{"formula": "niobium disulfide", "sg": "R3m", "xc": "rev-vdW-DF2", "density of states N(E) averaged over approximately E_F ± 0.2 eV [states/eV per atom]": 0.683}
{"formula": "chlorogermane", "sg": "Cmc21", "case": "at 4 GPa", "xc": "HSE06+D3", "volume [Å3/atom]": 12.9}
{"formula": "NaMgSb", "sg": "P4/nmm", "case": "-1% [110] uniaxial strain", "xc": "LAK", "electron effective mass [mₑ]": 0.40}
{"formula": "Ga5Al3TeSe7", "sg": "P3m1", "case": "-1.5% (0001) biaxial strain", "xc": "rev-vdW-DF2", "harmonic mean of the directional hole effective masses [mₑ]": 0.261, "strain energy E_s [meV per atom]": 4.107, "average in-plane normal stress (+ tensile, − compressive) [GPa]": -1.669}
{"formula": "Fe2CoPt2Ni3", "sg": "Pmmm", "xc": "revTPSS", "density of states N(E) averaged over approximately E_F ± 0.2 eV [states/eV per atom]": 0.568, "spin polarization near the Fermi level [%]": -39.08, "highest spin magnetic moment among all atomic sites [Bohr magnetons]": 3.026}
{"formula": "La2CoIn8", "sg": "P4/mmm", "xc": "r²SCAN+rVV10", "calculated energy band gap [eV]": 0.00}
{"formula": "BaCaMo2O8", "sg": "I-4", "xc": "HSE06+BSE", "binding energy of the first direct exciton [eV]": 1.828, "lowest optically allowed excitonic transition energy [eV]": 3.844, "589 nm reflectivity [%]": 11.80, "refractive index n (λ = 589 nm)": 2.047}
{"formula": "In2GaAlO6", "sg": "Cm", "xc": "DFT (PBEsol)", "remark": "without LO-TO splitting", "highest optical phonon frequency at Γ [cm⁻¹]": 741}
{"formula": "CoPd2IrGe8", "sg": "C2", "case": "at 9 GPa", "xc": "DFT (PBEsol)", "density of states N(E) averaged over approximately E_F ± 0.4 eV [states/eV per atom]": 0.283}
{"formula": "H8Mn3P2O12", "sg": "P21/c", "xc": "DFT (r2SCAN)", "remark": "not the ground state", "net magnetization [Bohr magnetons per atom]": 0.60}
{"formula": "CaHgSn", "sg": "P63/mmc", "case": "on the lattice of CaZnSn", "xc": "hybrid DFT (HSE06)", "calculated energy band gap [eV]": 0.00}
{"formula": "Cd5BeS3Te3", "sg": "Cm", "case": "-1.2% biaxial strain in the (001) plane", "xc": "r²SCANh", "calculated E_g (direct) [eV]": 1.716}
{"formula": "Hf4Ti2SiGe3", "sg": "Amm2", "case": "-2.4% [100] uniaxial strain", "xc": "DFT (PBEsol)", "volume [Å3/atom]": 17.2}
{"formula": "Al2PAs", "sg": "R3m", "case": "-0.8% (10-10) biaxial strain", "xc": "DFT (r2SCAN)", "strain energy E_s [meV per atom]": 1.560, "average in-plane normal stress (+ tensile, − compressive) [GPa]": -1.418}
{"formula": "Hf3RuCo2", "sg": "P-3m1", "xc": "DFT (PBEsol)", "volume [Å3/atom]": 15.8}
{"formula": "Sn9Si2C", "sg": "P3m1", "xc": "MS-B86bl", "density of states N(E) averaged over approximately E_F ± 0.4 eV [states/eV per atom]": 0.201}